Computed values

According to r2SCAN+U, Mo13O33 (P1) (remark: the magnetic order is undecided) has a total magnetic moment per atom of 0.00 Bohr magnetons per atom.
At the r2SCAN level, KSr(CO₃)F (potassium strontium fluorocarbonate) (P6̄m2) shows a formation energy from the elements of -2.60 eV per atom.
At the r2SCAN level, NaRhTe₂ (P3̄m1) shows a ρ of 6.30 g/cm^3, an energy above the convex hull of competing phases of -3 meV atom⁻¹ and a cohesive energy per atom of 3.46 eV per atom.
According to diffusion Monte Carlo on cohesion (with LDA's fixed nodes, against r2SCAN+rVV10), K2NiF4-type Sr₂ZrO₄ has a ΔE_coh (DMC − DFT) of -0.15 eV per atom.
According to r2SCAN, La₃Si₂ (P4/mbm) has a formation energy from the elements of -0.70 eV per atom.
At the r2SCAN level, Rb₃Au₂Br (I4/mmm) shows a total magnetic moment per atom of 0.00 Bohr magnetons per atom.
At the r2SCAN level, LiSnF5 (C2/c) shows a formation energy from the elements of -2.82 eV per atom.
At the r2SCAN level, Ba₃FeSbO₇ (I4mm) shows a formation energy from the elements of -2.44 eV per atom.